Simulation summary

| crystal | space group | functional | result |
|---|---|---|---|
| CaHfSi₂O₇ | C2 | r²SCAN | bulk modulus 152 GPa |
| Th(111) [Fm3̄m] on an AlN(0001)A [P6₃mc] substrate | - | r2SCAN+rVV10 | shortest distance across 2.37 Å; interface dipole 0.804 eV |
| KO(010) [Cmce]/BaTiO₃(100) [P4mm] heterojunction | - | r2SCAN+rVV10 with HSE06 band edges | valence offset (film less substrate) 0.646 eV; conduction offset (film less substrate) 1.60 eV |
| NaLuS₂(101̄4) [R3̄m]/Bi₂Se₃O₁₀(100) [C2/c] heterojunction | - | r2SCAN+rVV10 with HSE06 band edges | valence offset (film less substrate) 2.01 eV; conduction offset (film less substrate) 0.564 eV |